Computed values

| formula | space group | system | theory | result |
|---|---|---|---|---|
| TiN | Fm-3m | Cu atom adsorption on the (100) surface, (501) stepped surface, unreconstructed, step direction [010], terrace width 10.5 Å, one Cu every 8.4 Å along the step, Cu at the step bonding to 1 edge N, 1 N at the step base, 1 Ti below the surface and 2 edge Ti | DFT-PBEsol | height above the unrelaxed step edge -0.22 Å; offset from the unrelaxed step edge towards the lower terrace 1.69 Å; shortest Cu-N distance 1.87 Å |
| W | Im-3m | Cl atom adsorption on the (110) surface, unreconstructed vicinal (5 4 -1) surface, steps along [1-11], terrace width 11.6 Å, one Cl per 8.2 Å of step length, Cl at a step site, bound to 2 step-edge W | DFT-PBEsol | height above the unrelaxed step edge 1.67 Å; offset from the unrelaxed step edge towards the lower terrace 0.83 Å; shortest Cl-W distance 2.42 Å |